Crystal  Case  Method  Remark  Shortest Ni–Si bond length between adsorbate and surface [Å]  Shortest C–Si bond length between adsorbate and surface [Å]  Shortest O–Si bond length between adsorbate and surface [Å]  Maximum Ni–C bond distance in the adsorbate [Å]  Maximum C–O bond distance in the adsorbate [Å]
Ni(CO)4* on Si-precovered Ni-terminated δ-Ni2Si(100) (cell axes ordered b < a < c, 13.4 Si per nm²)  slab cell with a surface area of 1.05 nm²  rev-vdW-DF2  the surface itself rearranges  2.45  1.86  1.69  2.07  1.41